{"formula": "hydrogen-passivated Si(100)-2×1 surface with a single H on every dimer atom", "case": "Hf atom (in C12H30HfN3; bonded to 3 N, and to Si of the surface) of the adsorbed product of the step Si-H* + Hf(NEt2)4 → Si-Hf(NEt2)3* + HNEt2, surface concentration Γ = 0.85 nm⁻²", "xc": "r2SCAN+rVV10", "remark": "the product may have lower forms", "d(Hf–N) [Å]": 2.01, "bond length between adsorbate Hf and surface Si [Å]": 2.83, "height along the surface normal, measured from the adsorbate-free slab's topmost heavy atom [Å]": 2.9}